[DD-PBE0] interstitial O in amorphous In-Zn oxide (In:Zn = 1:3) (remark: a learned potential made the glass; not checked against measurements, and a related check on crystals missed): standard deviation over sites of the transition level (0/-2) = 0.12 eV, standard deviation over sites of the transition level above valence band (0/-2) = 0.14 eV
[HSE06] N on O's site in amorphous Ga-Zn oxide (Ga:Zn = 5:1) (remark: a learned potential made the glass; not checked against measurements, and a related check on crystals missed): standard deviation over sites of the transition level (+1/-1) = 0.28 eV, standard deviation over sites of the transition level above valence band (+1/-1) = 0.29 eV
[HSE06 (relaxed in HSE06)] O interstitial in amorphous In-Ga-O (In:Ga = 3:1) (remark: a learned potential made the glass; not checked against measurements, and a related check on crystals missed): standard deviation over sites of the transition level (0/-2) = 0.13 eV, standard deviation over sites of the transition level above valence band (0/-1) = 0.26 eV